When Ca$_2$Ir$_2$In(100) (#127) (10.3 Å slab) is calculated with r2SCAN+SOC, the E$_{vac}$ − E$_F$ is 2.91 eV.

When Cu$_2$AlBSe$_4$ (#82) is calculated with r2SCAN, the ΔH$_f$ is -0.46 eV/atom.

When Si substituting for Ga in YCu3Ga2 (P63/mmc) (1 in 12) is calculated with HSE06, the substitution energy is -0.21 eV.

When HfCoAl (#157) is calculated with HSE03, the mean density of states in a window of roughly ±0.4 eV centred on E$_F$ is 0.546 states/eV per atom.

When a sheet of CdMn2Br6 is calculated with HSEsol, the electron affinity (EA) is 3.21 eV.

We ran HSE06 on Sb substituting for Ge (SbGe) in YMnGeO$_5$ (#2) (1 of 4 replaced) and found that its theoretical largest gap near E$_F$ is 2.746 eV, its theoretical gap between the highest occupied and lowest unoccupied levels is 2.746 eV, its net spin magnetic moment per cell is 1 μB and its largest on-site spin moment is 4.326 μB.

We ran HSE06 on Sb at the Se position (Sb_Se) in a sheet of ordered GaTe0.25Se0.25S0.5 (1/4 substitution) (remark: doubtful) and found that its IP is 5.89 eV.

We ran r2SCAN+rVV10 on a sheet of NiCl2 (P63mc) (3 layers) and found that its mean distance to the closest neighbouring atom is 2.389 angstrom, its thickness between the outermost atoms is 14.11 angstrom and its average interlayer distance d is 5.733 angstrom.

When KRhSe$_2$(11$\bar{2}$0) (#166) (7.7 Å slab) is calculated with PET-MAD-S 1.6 (machine-learned potential), the specific surface energy is 0.75 J/m².

When a neutral N vacancy defect (VN) in In$_5$N$_2$PAs$_2$ (#44) (30-site supercell, all Δμ = 0 relative to the elemental phases) is calculated with LDA (remark: doubtful: it includes the strain energy of another functional's geometry), the formation energy is 1.27 eV.

We ran HSE06 on a slab cut parallel to the (10$\bar{1}$1) plane of Ta$_2$W$_3$Mo$_2$ (thickness t ≈ 11 Å (ordered-cell indices), Al substitution at the outermost Ta sites) and found that its mean density of states in a window of roughly ±0.2 eV centred on E$_F$ is 0.428 states/eV per atom.

When neutral Sr on the Li site (SrLi) in Li$_3$SrNb$_4$O$_{12}$ (#204) (40-site supercell, all Δμ = 0 relative to the elemental phases) is calculated with PBEsol, the formation energy is -0.68 eV.

We ran rVV10 on a neutral Pt-on-Te antisite (site 2 of 2) in Pt2Se3Te (P3m1) (36-atom cell, from the pure elements) and found that its formation energy is 0.92 eV.

We ran PBEsol on LaSn(001) (#63) (13.2 Å slab) and found that its specific surface energy is 0.90 J/m².

When Hf$_2$Nb$_2$Zn(101) (#139) (9.8 Å slab) is calculated with MS-B86bl (remark: doubtful: it includes the strain energy of another functional's geometry), the specific surface energy is 2.28 J/m².

When Co$_2$Cu$_2$Al$_3$ (#8) is calculated with r2SCAN, the mean density of states in a window of roughly ±0.4 eV centred on E$_F$ is 0.431 states/eV per atom, the spin polarization ratio near the Fermi energy is -37.40 % and the largest on-site spin moment is 1.418 μB.

When the (010) surface of TaO2 (P21/c) (7.2 Å film) is calculated with r2SCAN, the IP is 4.41 eV.

When CsCuF$_3$(100) (#127) (9.7 Å slab) is calculated with r2SCAN, the mean distance to the closest neighbouring atom is 2.088 angstrom, the film thickness (nucleus to nucleus) is 8.591 angstrom and the minimum interatomic distance is 1.811 angstrom.

We ran MACE-MPA-0 (machine-learned potential) on Zr$_2$NbAu (#123) and found that its bulk elastic modulus is 113 GPa.

When a (11-20) film of PdAgSn2 (about 10 Å thick, with Bi for the outermost Sn) is calculated with PBEsol, the mean density of states in a window of roughly ±0.2 eV centred on E$_F$ is 0.418 states/eV per atom.

We ran SOGGA11 on N substituting for O (NO) (site 2 of 3) in UCd$_2$O$_5$ (#15) (1 of 20 replaced) and found that its net spin magnetic moment per cell is 1 μB and its largest on-site spin moment is 0.487 μB.

When Ti$_2$W$_5$ (#166) is calculated with LDA, the mean density of states in a window of roughly ±0.4 eV centred on E$_F$ is 0.792 states/eV per atom.

We ran r2SCAN+D3(BJ) on a (10$\bar{1}$0) slab of strontium zinc oxide (SrZnO$_2$) (#152) (6.5 Å slab) and found that its IP is 4.40 eV.

When the (010) surface of HfNiP (Pnma) (7.3 Å film) is calculated with r2SCAN+rVV10, the mean density of states in a window of roughly ±0.2 eV centred on E$_F$ is 0.773 states/eV per atom.

We ran r2SCAN on Ti$_2$CuH$_2$(100) (#139) (9.3 Å slab) and found that its specific surface energy is 1.93 J/m².

We ran r2SCAN+rVV10 on MgZrSb (#129) and found that its V/N is 23.0 Å^3/atom.

We ran DD-r2SCANH on Y substituting for Ag in AgBC4N4 (P-43m) (1 in 4) and found that its theoretical largest gap near E$_F$ is 5.216 eV, its theoretical gap between the highest occupied and lowest unoccupied levels is 2.093 eV, its net spin magnetic moment per cell is 2 μB and its largest on-site spin moment is 0.349 μB.

When MgNiSi(010) (#62) (7.9 Å slab) is calculated with HSE12s (remark: doubtful: it includes the strain energy of another functional's geometry), the specific surface energy is 1.47 J/m².

We ran rVV10 on N substituting for Se (NSe) (site 3 of 5) in Hf$_3$Ti$_2$Se$_{10}$ (#164) (1 of 30 replaced) and found that its mean density of states in a window of roughly ±0.4 eV centred on E$_F$ is 0.302 states/eV per atom.

We ran PBEsol on LiYS$_2$(110) (#141) (9.5 Å slab) and found that its electron affinity (EA) is 3.18 eV.

We ran r2SCAN+rVV10 on N substituting for O (NO) (site 2 of 3) in BaCaHf$_2$O$_6$ (#44) (1 of 18 replaced) and found that its substitution energy is 5.52 eV.

When FeCoPt3Ni4 (Cm) is calculated with LDA (remark: doubtful: it includes the strain energy of another functional's geometry), the ΔH$_f$ is -0.06 eV/atom.